First-principles data

According to PBE, Ba2SbTaO6 (P4/mmm) has a density of electronic states g(E) within roughly 0.2 eV on either side of the Fermi level of 0.112 states/eV per atom. At the LDA (VWN) level, IrCo (R-3m) shows a density of electronic states g(E) within roughly 0.2 eV on either side of the Fermi level of 1.378 states/eV per atom, a mean magnitude of the group velocity on the Fermi surface of 4.077 10⁵ m/s, a spin polarisation of the electronic states near the Fermi level of -3.09 % and a maximum spin magnetic moment on a single atom of 1.170 μ_B. At the PBEsol level, AuBiS₂ (No. 156) shows a density of electronic states g(E) within roughly 0.2 eV on either side of the Fermi level of 0.260 states/eV per atom and a mean magnitude of the group velocity on the Fermi surface of 5.255 10⁵ m/s. According to PBE, CdI2-type RhTe₂ ((0001) biaxial strain, ε = +1.2%) has a density of electronic states g(E) within roughly 0.2 eV on either side of the Fermi level of 0.539 states/eV per atom, a mean magnitude of the group velocity on the Fermi surface of 6.432 10⁵ m/s, an energy difference ΔE with respect to the unstrained lattice of 3.095 meV per atom and an avg. in-plane stress (+ = tension) of 1.403 GPa. According to r²SCAN, NiAs-type PtBi has a density of electronic states g(E) within roughly 0.2 eV on either side of the Fermi level of 0.439 states/eV per atom and a mean magnitude of the group velocity on the Fermi surface of 9.501 10⁵ m/s. According to r²SCAN, Ti₂SiGe₃ (No. 5) (+1% strain along [001], no Poisson relaxation) has a density of electronic states g(E) within roughly 0.2 eV on either side of the Fermi level of 0.343 states/eV per atom, an energy difference ΔE with respect to the unstrained lattice of 1.333 meV per atom and a σ (uniaxial, tension positive) of 3.009 GPa. According to PBEsol, Ga₂Al₂N₃As (No. 8) has a density of electronic states g(E) within roughly 0.2 eV on either side of the Fermi level of 0.047 states/eV per atom. According to LDA+SOC, HfTiNbN₃ (No. 156) has a density of electronic states g(E) within roughly 0.2 eV on either side of the Fermi level of 0.373 states/eV per atom. According to PBEsol, LuCoTeSe (No. 156) has a density of electronic states g(E) within roughly 0.2 eV on either side of the Fermi level of 0.810 states/eV per atom and a mean magnitude of the group velocity on the Fermi surface of 3.115 10⁵ m/s. According to PBE, Sn2GePb (Pmm2) has a density of electronic states g(E) within roughly 0.2 eV on either side of the Fermi level of 0.161 states/eV per atom, a mean magnitude of the group velocity on the Fermi surface of 5.964 10⁵ m/s, a Hill shear modulus of 18.68 GPa, a Young's modulus (Voigt–Reuss–Hill average) of 47.44 GPa, a Poisson's ratio (Voigt–Reuss–Hill average) of 0.270 and a longitudinal acoustic velocity (polycrystalline average) of 3.118 km s⁻¹. At the r²SCAN level, WVN₂ (No. 123) shows a density of electronic states g(E) within roughly 0.2 eV on either side of the Fermi level of 0.582 states/eV per atom and a mean magnitude of the group velocity on the Fermi surface of 4.102 10⁵ m/s. According to TPSS, hexagonal ReB2 (P63/mmc) (at 6 GPa) has a density of electronic states g(E) within roughly 0.2 eV on either side of the Fermi level of 0.213 states/eV per atom.